{"formula": "CSe2", "sg": "P42/mnm", "case": "at 0.5 GPa, started as P42/mnm", "xc": "rVV10", "enthalpy relative to the Cmce phase [meV/atom]": 31.11}